Calculated properties

- trigonal Cu2Al3 intermetallic (#164), O_{i} center, after kicking one copper atom out of its site: r2SCAN meta-GGA (remark: not checked against measurements; a lower pair with a displaced host atom isn't counted) relative formation energy of O (most stable site = 0) under extreme Cu-rich conditions, at which a native defect forms at no energy cost 0.00 eV, relative formation energy of O (most stable site = 0) under extreme Al-rich conditions, at which a native defect forms at no energy cost 0.31 eV, formation energy relative to the most stable O site, at the midpoint of the chemical potential range 0.08 eV
- gaseous Te(OH)(OMe), name: hydroxo(methoxo)tellurium: G0W0@ωB97X-D3(BJ)//ωB97X-D3(BJ) (remark: not checked against measurements) electron binding energy of occupied level 8, numbered downward from the highest with degenerate levels taken together 16.7 eV, electron binding energy of occupied level 9, numbered downward from the highest with degenerate levels taken together 20.0 eV, electron binding energy of occupied level 10, numbered downward from the highest with degenerate levels taken together 22.5 eV, electron binding energy of occupied level 11, numbered downward from the highest with degenerate levels taken together 31.0 eV
- aluminum nitride (AlN), Be_{Al}-S_{N} pair, charge +1, spin 1/2, about Cs symmetry, nucleus: S with 1 Be at 2.04 Å and 3 Al at 2.21 to 2.30 Å, part of the defect, 3.11 Å from the atom with the most spin: HSE06 hybrid DFT (remark: the isotropic part lacks core polarization) smallest-magnitude principal value of the ³³S hyperfine tensor 3.72 MHz, ³³S A-tensor eigenvalue with the middle absolute value 3.80 MHz, largest-magnitude principal value of the ³³S hyperfine tensor 16.4 MHz
- TS3 structure on the Zr–O cleavage pathway of Zr(OH)3-OZr(OH)3 (a molecular model of ZrO2) reacting with HF in water, no further explicit waters, etchant at 1 mol/L, a path on which the metal first binds the new group; at this point: Zr-O breaks: B3LYP-D4/C-PCM zirconium–oxygen separation along the bond to the leaving group 3.453 Å, absolute value of the imaginary frequency 65 cm^-1
- alpha-bismuth selenide, Ag_{Bi} center: HSE06 hybrid DFT r_min(Ag–Se), charge state q = -2 2.60 Å, silver displacement from the lattice site in the -2 charge state 1.03 Å
- (0001) surface of fluorinated α-Al2O3, 10.2 F atoms/nm², reaction Al(NMe3)2* + 3 F* → Al vacancy + AlF3(NMe3)2(g) at a top Al atom (originally bonded to 3 F and 3 O), 1.37 nm² cell of a rebuilt version of the surface: ωB97M-V//r2SCAN+rVV10 (remark: not checked against measurements; a state may be metastable; the surface has many rebuilt forms, and lower ones may exist) energy cost of releasing the etch product from the surface into the gas phase 3.79 eV
- perovskite modification of GdScO3, coherent (111) film at 0% biaxial strain, one P21/c domain, pseudocubic axes a, b, c from shortest to longest, 0 K, strain held constant: r2SCAN+rVV10 with PBEsol's Born charges and ε∞ (remark: not checked against measurements; functionals give different space groups) large-signal out-of-plane permittivity over ±1 MV/cm 25.9, out-of-plane ΔP at 1 MV/cm 2.21 μC/cm2, out-of-plane Wst at 1 MV/cm 1.11 J/cm³
- α-cristobalite SiO2(101) with 4.9 single Si-OH groups per nm², reaction O-Zr(NEtMe)3* + O3 → O-Zr(NEtMe)2(NMeCHMe-OOOH)* (oxidant's insertion; following O-H* + Zr(NEtMe)4 → O-Zr(NEtMe)3* + HNEtMe; the grafted Zr is bonded to one O and one OH of the surface), 1.63 nm² surface cell: RPBE//r2SCAN+rVV10 (remark: not checked against measurements; an electron probably moves on adsorption; its electronic state is in doubt; the surface has already gained unpaired spins) binding energy before reaction (negative if bound) -0.67 eV
- Si0.5Ge0.5(100)-(2×1), with one Cl on each dimer atom, etch step (*Ge)(*Si)GeCl2 + H(g) → (*Ge)GeHCl2 + *Si• (H• breaking the Ge-Si back bond, from the Ge side; once the site has reacted with 1 Cl2), at a site with one Ge that starts bonded to Cl at 2.18, Cl at 2.27, Si at 2.44 and Ge at 2.52 Å, whose 2.44 Å bond breaks, 1.22 nm² cell: r2SCAN+rVV10 (remark: includes the strain of a crowded layer; one random arrangement of the alloy) ZPE correction to the activation energy from the adsorbed state 0.01 eV, zero-point energy difference, transition state minus isolated reactants 0.04 eV, ZPE correction to the reactant adsorption energy 0.03 eV, zero-point vibrational energy (ZPVE) contribution to the reaction energy from isolated reactants to product 0.20 eV
- an extra Ar atom in amorphous Ti35Si22N43, in one cell, at the most stable site, with nearby atoms Ti 2.62, N 2.65, Si 2.72, N 2.75, N 2.77, Ti 2.99, Ti 3.00, N 3.01, Ti 3.10, Ti 3.26 Å away, without zero-point energy: r2SCAN meta-GGA (remark: not checked against measurements; a most stable site has a host atom moved to another place, and a lower one may have been missed; a learned potential made the glass) solution energy of argon at the most stable site per atom, w.r.t. Ar gas 2.93 eV
- elementary step Ni(CH2CHCH)* → CH2CHCH* + Ni* on an Al/Ni-terminated NiAl(110) slab carrying 6.4 preadsorbed Al(CH3) per nm², surface cell area 0.94 nm²: optB88-vdW//rev-vdW-DF2 (remark: the same calculation in rev-vdW-DF2 missed its lab check on clean surfaces' barriers; the layer rearranges into a higher form than its reference, and a lower one may exist; an adsorbed state may be short-lived) activation energy from the adsorbed reactant 0.49 eV, ETS − E(separately adsorbed products) 0.49 eV
- SiO2 on Si0.5Ge0.5(001) strained to Si, Si dangling bond (backed by two Si and one Ge, a centre of the Pb family) near the interface, 0.9 Å into the Si0.5Ge0.5 from interface 1, total charge 0, reaction: Si-H + HF → Si-F + H2: r2SCAN meta-GGA (remark: one path at one site in one model; not checked against measurements) ΔE‡ (forward) 1.52 eV
- the reaction SiH3CH3* → SiH2CH3* + H* on Si-terminated TaSi2(10-12) precovered with 7.9 CH3 per nm², 1.53 nm² cell: harmonic transition-state theory on RPBE//rev-vdW-DF2 (remark: the surface itself rearranges; the layer rearranges into a lower form than its reference; an adsorbed state may be short-lived; the layer has a lower arrangement that the search missed; counts from the reactant's rearranged layer; the top may be too high, as its layer is in a higher form than the reactant's; only an estimate, as no saddle converged; the reactant is unbound in this method, so this means little) log10(k1/s⁻¹), forward step, T = 200 °C 10.5, log10(k1/s⁻¹), forward step, T = 300 °C 10.9, log10(k1/s⁻¹), forward step, T = 400 °C 11.2
- the reaction H2* + Cl* → HCl* + H* on Si-terminated Mo5Si3(110): r2SCAN+rVV10//rev-vdW-DF2 (remark: the same calculation in rev-vdW-DF2 missed its lab check) activation energy Ea (reference: reactants adsorbed separately) 1.34 eV
- isolated slab with 12 metal-atom layers built from bulk P42/nmc Hf0.5Zr0.5O2 in the (110) orientation, indexed with a = 3.6 Å, b = 3.6 Å, c = 5.2 Å, alternating Hf/Zr layers, no adsorbates: r2SCAN on r2SCAN+rVV10 geometries (remark: not checked against measurements; it may have no barrier to the lower form; only metastable) vacuum-level difference ΔE_vac between the two sides (absolute value) 0.01 eV
- shorted thin-film capacitor of wurtzite-structured Al0.67Sc0.33N(0001) with Ru-terminated RuAl(001) as top and bottom electrodes, 8 cation planes thick, ordered alloy with zigzag chains of the rarer cation, CsCl-type RuAl strained to fit the film, abrupt single-domain model, polarized from bottom to top, with one N moved from the film's outermost layer into the electrode at the bottom interface, one per 83 Å², neutral cell: r2SCAN+rVV10 (remark: not checked against measurements; the electrode is strained by up to 5.5%) shortest vacancy–Sc distance after geometry optimization 2.08 Å, shortest vacancy–Ru distance after geometry optimization 1.65 Å, shortest vacancy–N distance after geometry optimization 2.83 Å, shortest vacancy–Al distance after geometry optimization 1.75 Å, shortest N–Ru separation of the relocated N after relaxation 2.04 Å, shortest N–Al separation of the relocated N after relaxation 1.86 Å
- amorphous In-Ga oxide (In:Ga = 1:2), O atom (bonded to 1 In and 2 Ga; 3.63 Å from the defect) at interstitial H (charge +1; as a hydroxyl; nearest metals Ga at 2.4 Å, Ga at 2.5 Å, In at 3.0 Å, Ga at 3.2 Å and Ga at 3.3 Å): HSE06 on r2SCAN geometries (remark: such values missed their lab check; a learned potential made the glass; includes a lasting rearrangement of the glass) nuclear quadrupole coupling constant C_Q of ¹⁷O 3.97 MHz
- substitutional Ni atom in the top layer of Mo(111): BEEF-vdW on rescaled rev-vdW-DF2 geometries (remark: the same calculation in rev-vdW-DF2 missed its lab check on pure metals) E_f(Ni_Mo) referenced to solid Mo and FM bulk Ni -0.41 eV, segregation energy ΔE_seg referenced to a like site 5.2 Å beneath the surface (negative values favour this site) -1.40 eV
- α-PbO2-type (TiO2)_12 cell with Mg occupying 2 and Sb occupying 4 of the Ti positions, most stable of the configurations tested, unstressed: HSE06 on r2SCAN+rVV10 geometries (remark: the same calculation in r2SCAN+rVV10 missed its lab check; these methods wrongly put other TiO2 phases below rutile; the α-PbO2-type cell's phonons weren't tested) energy difference ΔE relative to the rutile structure 30.4 meV per formula unit
- a-InGaZnO4 surface at a coverage of 6.9 OH/nm², band of the bend of OH bonded to Al and In (the lower in wavenumber of 2 such; 2 modes per cell) at the reacting site after the step O-H* + AlMe3 → O-AlMe2* + CH4, cell area 1.2 nm²: r2SCAN+rVV10 (remark: such values missed their lab check in r2SCAN+rVV10; one small patch, and a learned potential made the glass; the product may have lower forms; less sure, as it couples to atoms that were held) harmonic frequency ω of the band's lowest-frequency mode 387 cm^-1, upper end of the band's harmonic frequency range 408 cm^-1
- the reaction SiCl3CH3* → CH3* + SiCl3* on Si/Ti-terminated Ti5Si3(0001): RPBE//rev-vdW-DF2 (remark: the program warned about an electronic state; only an estimate, as no saddle converged) energy of the activated complex relative to the reactant in the gas phase 0.56 eV
- gas-phase proton-transfer reaction MoO2Br2 + CH3SH → MoO2(CH3S)Br + HBr: ωB97M-V//ωB97X-D3(BJ) (remark: this method missed its lab check on activation energies) Δ‡H at 298 K (singlet PES, referenced to separated reactants) 61.3 kJ/mol
- adsorbate-free Ru(0001), band of the antisymmetric C-H stretch of CH3 bonded to three Ru (6 modes per cell) at the reacting site after the step AlMe2* → AlMe* + Me* (earlier: AlMe3 monomer dissociates at its bond to Me), cell area 1.0 nm²: r2SCAN+rVV10 (remark: one Me had left the Al atom beforehand, which the equation doesn't show; the product may have lower forms) mean bond distance of the stretching bonds 1.116 Å, bond-parallel Cartesian force constant k∥ between the two bonded atoms 24.8 eV/Å²
- a-GaZnO (Ga:Zn = 1:5), O atom (bonded to 4 Zn; to 5 Zn without the defect; 1.98 Å from the defect) at an O vacancy (charge +2; the missing O was bonded to 4 Zn; nearest metals Zn at 2.0 Å, Zn at 2.2 Å, Zn at 2.6 Å, Zn at 2.9 Å and Zn at 3.3 Å): r2SCAN meta-GGA (remark: not checked against measurements; a learned potential made the glass; without the cell's charged background, about 0.2 eV higher per unit of positive charge; with the core hole its sign may differ) O 1s XPS binding energy shift (initial-state approximation) referenced to the mean of all O sites in the defect-free film 0.27 eV, initial-state ΔBE(O 1s) vs. the same atom without the defect 0.40 eV